Simulation summary

Q: What does DD-PBE0 on HSE06 geometries give for F on C's site in C (Fd-3m) (charge 0, spin 3/2, about C3v symmetry, nucleus: C with 4 C at 1.48 to 1.56 Å, 1.48 Å from the atom with the most spin, mean of 6 alike) (remark: a state with opposed spins is lower; not HSE06's ground state)?
A: The isotropic ¹³C hyperfine coupling constant is -9.09 MHz, the dipolar ¹³C hyperfine coupling constant T (A∥ = a_iso + 2T) is 0.52 MHz and the net spin within the atom's Voronoi cell is -0.004 electrons.

Q: What does HSE give for the carbon self-interstitial in 4H-SiC (4H polytype, charge -1, spin 1/2, about Cs symmetry, nucleus: C with 4 Si at 1.82 to 1.92 Å, 3.7 Å from the atom with the most spin, mean of 2 alike)?
A: The isotropic ¹³C hyperfine coupling constant is 10.4 MHz, the dipolar ¹³C hyperfine coupling constant T (A∥ = a_iso + 2T) is 1.98 MHz, the net spin within the atom's Voronoi cell is 0.018 electrons, the s contribution to the site's PAW-sphere spin magnetisation is 0.002 electrons and the Np↑ − Np↓ in the atom's PAW sphere is 0.008 electrons.